Calculated properties

NdAgOS in P4/nmm (face: (0 0 1)) was studied in r2SCAN, with faces that a learned potential relaxed and DFT didn't, where its formation energy of a 5 nm nanoparticle from MLIP-relaxed slabs (no DFT relaxation) equals -1.994 eV atom⁻¹.

Within r2SCAN, with faces that a learned potential relaxed and DFT didn't, CaSb2O4 in P42/mbc is found to have a formation energy of a 5 nm nanoparticle from MLIP-relaxed slabs (no DFT relaxation) of -1.889 eV atom⁻¹.

Within PBEsol, with faces that a learned potential relaxed and DFT didn't, sodalite-type Al6Ca4O13 is found to have a formation energy of a 5 nm nanoparticle from MLIP-relaxed slabs (no DFT relaxation) of -2.879 eV atom⁻¹.

CsKMo3O10 in Pnma was studied in r2SCAN+U+rVV10, with faces that a learned potential relaxed and DFT didn't, where its formation energy of a 5 nm nanoparticle from MLIP-relaxed slabs (no DFT relaxation) equals -2.014 eV atom⁻¹.

Ruddlesden-Popper Sr3Fe2O6 in I4/mmm was studied in r2SCAN+U, with faces that a learned potential relaxed and DFT didn't, where its formation energy of a 5 nm nanoparticle from MLIP-relaxed slabs (no DFT relaxation) equals -2.434 eV atom⁻¹.

Within PBEsol, with faces that a learned potential relaxed and DFT didn't, NaSiTe2 in P-421c is found to have a formation energy of a 5 nm nanoparticle from MLIP-relaxed slabs (no DFT relaxation) of -0.307 eV atom⁻¹.

Within r2SCAN, with faces that a learned potential relaxed and DFT didn't, Zn8RbCsSb2Te6O32 in P-1 is found to have a formation energy of a 5 nm nanoparticle from MLIP-relaxed slabs (no DFT relaxation) of -1.282 eV atom⁻¹.

Fe13Y8Ba2 in P-3m1 was studied in r2SCAN, with faces that a learned potential relaxed and DFT didn't, where its formation energy of a 5 nm nanoparticle from MLIP-relaxed slabs (no DFT relaxation) equals 0.244 eV atom⁻¹.

Ga4Ti5 in P63/mcm (face: (0 0 1)) was studied in r2SCAN, with faces that a learned potential relaxed and DFT didn't, where its formation energy of a 5 nm nanoparticle from MLIP-relaxed slabs (no DFT relaxation) equals -0.252 eV atom⁻¹.

SrCu2SiSe4 in P3121 was studied in r2SCAN+rVV10, with faces that a learned potential relaxed and DFT didn't, where its formation energy of a 5 nm nanoparticle from MLIP-relaxed slabs (no DFT relaxation) equals -0.775 eV atom⁻¹.

Fe5Si2Te2 in P42/m was studied in r2SCAN, with faces that a learned potential relaxed and DFT didn't, where its formation energy of a 5 nm nanoparticle from MLIP-relaxed slabs (no DFT relaxation) equals 0.191 eV atom⁻¹.

Within r2SCAN, with faces that a learned potential relaxed and DFT didn't, Ru4BaP3 in P4/mmm is found to have a formation energy of a 5 nm nanoparticle from MLIP-relaxed slabs (no DFT relaxation) of -0.548 eV atom⁻¹.

Within r2SCAN+D4, with faces that a learned potential relaxed and DFT didn't, Mo13S25 in Pmma is found to have a formation energy of a 5 nm nanoparticle from MLIP-relaxed slabs (no DFT relaxation) of -0.772 eV atom⁻¹.

MoO2 in I4/m was studied in r2SCAN, with faces that a learned potential relaxed and DFT didn't, where its formation energy of a 5 nm nanoparticle from MLIP-relaxed slabs (no DFT relaxation) equals -1.891 eV atom⁻¹.

In2Te3O9 in P63/m was studied in PBEsol, with faces that a learned potential relaxed and DFT didn't, where its formation energy of a 5 nm nanoparticle from MLIP-relaxed slabs (no DFT relaxation) equals -1.159 eV atom⁻¹.

Zn4SrSe5 in P213 (face: (2 1 1)) was studied in r2SCAN+rVV10, with faces that a learned potential relaxed and DFT didn't, where its formation energy of a 5 nm nanoparticle from MLIP-relaxed slabs (no DFT relaxation) equals -0.961 eV atom⁻¹.

Within r2SCAN, with faces that a learned potential relaxed and DFT didn't, Ga2Ni3La5Si3BrF in R3m is found to have a formation energy of a 5 nm nanoparticle from MLIP-relaxed slabs (no DFT relaxation) of -1.061 eV atom⁻¹.

Within r2SCAN+rVV10, with faces that a learned potential relaxed and DFT didn't, HgZnSn2P4 in I-4 is found to have a formation energy of a 5 nm nanoparticle from MLIP-relaxed slabs (no DFT relaxation) of 0.034 eV atom⁻¹.

RuTa3 in Fm-3m was studied in r2SCAN, with faces that a learned potential relaxed and DFT didn't, where its formation energy of a 5 nm nanoparticle from MLIP-relaxed slabs (no DFT relaxation) equals 0.176 eV atom⁻¹.

Within r2SCAN, with faces that a learned potential relaxed and DFT didn't, Cd2GeSiAs4 in I-42m (face: (0 0 1)) is found to have a formation energy of a 5 nm nanoparticle from MLIP-relaxed slabs (no DFT relaxation) of 0.026 eV atom⁻¹.

Zr5Pb2B8 in P-6m2 was studied in r2SCAN, with faces that a learned potential relaxed and DFT didn't, where its formation energy of a 5 nm nanoparticle from MLIP-relaxed slabs (no DFT relaxation) equals -0.694 eV atom⁻¹.

Within r2SCAN, with faces that a learned potential relaxed and DFT didn't, Hg2Ti in P63/mmc (face: (0 0 1)) is found to have a formation energy of a 5 nm nanoparticle from MLIP-relaxed slabs (no DFT relaxation) of 0.205 eV atom⁻¹.

Within PBEsol, with faces that a learned potential relaxed and DFT didn't, CuLi3 in Fm-3m (face: (1 0 0)) is found to have a formation energy of a 5 nm nanoparticle from MLIP-relaxed slabs (no DFT relaxation) of 0.129 eV atom⁻¹.

Zn4Fe2O7 in P21/m was studied in r2SCAN+U, with faces that a learned potential relaxed and DFT didn't, where its formation energy of a 5 nm nanoparticle from MLIP-relaxed slabs (no DFT relaxation) equals -1.455 eV atom⁻¹.